* Sb2Te3 [R-3m], tetradymite structure, stretched along [10-10] under uniaxial stress: r²SCAN+rVV10 Sb-Te bond length (most elongated bond of this type) under a tensile strain of 0% 3.005 Å, Sb-Te bond length (most elongated bond of this type) under a tensile strain of 1% 3.015 Å, Sb-Te bond length (most elongated bond of this type) under a tensile strain of 2.5% 3.032 Å, Sb-Te bond length (most elongated bond of this type) under a tensile strain of 5% 3.061 Å